Li2Hg3S4 [P-1]
functional: hybrid DFT (HSE06)
calculated band gap: 2.71 eV

KTlTe2 [I-4]
functional: hybrid DFT (HSE06)
calculated band gap: 0.42 eV

AcCaF5 [P4/mmm, #123]
functional: DFT (r2SCAN)
calculated band gap: 7.45 eV

ordered Na1.6Li0.4O [R-3m, #166]
functional: hybrid DFT (HSE06)
calculated band gap: 3.76 eV

boron arsenate [C2221, #20]
functional: hybrid DFT (HSE06)
calculated band gap: 6.34 eV

GaTeCl7 [P3, #143]
functional: rev-vdW-DF2
calculated band gap: 2.80 eV

FeLiF4 [P-421m, #113]
functional: r2SCAN+U
calculated band gap: 3.95 eV

ordered Ba0.5Sr0.5S [R-3m, #166]
functional: r2SCANh
calculated band gap: 3.25 eV

Tl2PbMo2O8 [R-3m]
functional: hybrid DFT (HSE06)
calculated band gap: 4.34 eV

AlNi2KO6 [Cm, #8]
functional: hybrid DFT (HSE06)
calculated band gap: 3.32 eV

CaSiAs2 [I-42d, #122]
functional: r2SCANh
calculated band gap: 1.73 eV

K2TlVO4 [Ccc2]
functional: hybrid DFT (HSE06)
calculated band gap: 2.81 eV

CoNiTe4 [P2/m, #10]
functional: r2SCAN+rVV10
calculated band gap: 0.00 eV

alpha-LiGaO2 [R-3m]
functional: hybrid DFT (HSE06)
calculated band gap: 5.95 eV
expt.: LiGaO2 (orthorhombic, Pna21): band gap = 5.6 eV

Mn3W2B5 [Amm2, #38]
functional: DFT (r2SCAN)
calculated band gap: 0.00 eV

3R-silver gallate
functional: DFT (r2SCAN)
calculated band gap: 1.10 eV
expt.: band gap = 2.4 eV (α)

BeCa2P2 [I-42d, #122]
functional: hybrid DFT (HSE06)
calculated band gap: 1.38 eV

laflammeite (Pb2Pd3S2)
functional: DFT (r2SCAN)
calculated band gap: 0.00 eV

tetragonal caesium perrhenate [I41/a, #88]
functional: DFT-PBE
calculated band gap: 4.42 eV

chalcopyrite CaGeN2
functional: DD-r2SCANH with spin-orbit coupling
calculated band gap: 4.67 eV

Na2CuP [P63/mmc]
functional: r2SCAN+rVV10
calculated band gap: 0.00 eV

ZrThO4 [P-4m2, #115]
functional: DFT (r2SCAN)
calculated band gap: 3.35 eV

GaTlCs2H4 [Amm2, #38]
functional: hybrid DFT (HSE06)
calculated band gap: 1.04 eV

TiLa2CaO6 [P21/c, #14]
functional: r2SCANh
calculated band gap: 4.67 eV